Simulation summary

[ωB97X-D3(BJ)] gaseous Ge(NH2), name: amidogermanium: harmonic frequency ω_1 (of 6 modes, lowest first) = 486 1/cm, harmonic frequency ω_2 (of 6 modes, lowest first) = 703 1/cm, harmonic frequency ω_3 (of 6 modes, lowest first) = 718 1/cm, harmonic frequency ω_4 (of 6 modes, lowest first) = 1576 1/cm, harmonic frequency ω_5 (of 6 modes, lowest first) = 3576 1/cm, harmonic frequency ω_6 (of 6 modes, lowest first) = 3674 1/cm
[ωB97M-V//ωB97X-D3(BJ)] gas-phase dissociation Ta(tBu)Cl4⁻ → Ta(tBu)Cl3⁻ (rearranged) + Cl (remark: not checked against measurements): reaction energy for dissociation at 0 K = 4.49 eV
[optB88-vdW//rev-vdW-DF2] Al(C2H5)Cl(a) → Al(C2H5)(a) + Cl(a) on the Al-terminated (110) face of Al3Ti (remark: this method puts whole depositions too far uphill): reaction energy E_rxn, non-interacting separate adsorbates = 0.28 eV
[harmonic transition-state theory on RPBE//rev-vdW-DF2] reaction Ti(NH2)CpCl2* → Ti(HCl)Cp(NH)Cl* on N/Ti-terminated TiN(100) (remark: no saddle, and the path may rise further): log10(k_1/s⁻¹), forward step, T = 200 °C = -15.4, log10(k_1/s⁻¹), forward step, T = 300 °C = -9.8, log10(k_1/s⁻¹), forward step, T = 400 °C = -5.8
[r2SCAN] wurtzite AlN doped with 33.3% La on the cation sites, (0001) film at -3% biaxial strain, one quasi-random Al32La16N48 cell (remark: the same calculation in r2SCAN+rVV10 missed its lab check): ε_∞,⊥ = 6.00, ε∞ (E ∥ c) = 6.11
[r2SCAN] am-InGaZnO4, O atom (bonded to 2 Ga and 1 Zn; 2.71 Å from the defect) at interstitial H (charge -1; as H on metal; nearest metals Ga at 1.9 Å, In at 1.9 Å, Ga at 3.2 Å, Ga at 3.2 Å and Ga at 3.4 Å) (remark: not checked against measurements; a learned potential made the glass; usually not the lowest form at this charge; includes a lasting rearrangement of the glass; without the cell's charged background, about 0.2 eV higher per unit of positive charge; with the core hole its sign may differ): initial-state ΔBE(O 1s) vs. the O mean in the defect-free film = 0.26 eV, initial-state O 1s core-level binding energy shift relative to the same atom in the defect-free structure = -0.05 eV
[PBE0-D3(BJ)//ωB97X-D3(BJ)] gas-phase ion-pair formation e⁻ + Te(iPr)F → TeF⁻ + iPr⁺ + e⁻ (remark: not checked against measurements): thermochemical threshold E_th(0 K) = 7.39 eV
[RPBE on rescaled r2SCAN geometries] CoSi2 (Fm-3m), freestanding (100) thin film (t = 0.71 nm), 5 atomic layers, both faces Si-terminated, with 7.1 Cl atoms/nm² adsorbed in an ordered layer on the top face (remark: this method missed its lab check on elements' work functions): WF (avg. of top and bottom faces) = 5.03 eV